β-Si$_{3}$N$_{4}$(0001) with 6.0 NH$_{2}$/nm² and 6.0 NH/nm², band of the bend of NH bonded to two Si (the lower in wavenumber of 2 such; one mode per cell) at the reacting site after the step N-H* + SiH2I2 → N-SiH2I* + HI, in-plane cell area of 1.5 nm² / DFT-PBEsol (remark: not checked against measurements; the product may have lower forms; rough, from few k-points) / infrared intensity (per cell, summed over both in-plane directions) 200 km/mol